According to r2SCANh, In₂₄GaAl₇P₃₂ (indium gallium aluminum phosphide) in P4̄3m has a volume per atom of 24.1 Å³ per atom.
At the r2SCAN+rVV10 level, RbHoCdSe₃ (rubidium holmium cadmium selenide) in Cmcm shows a volume per atom of 29.1 Å³ per atom.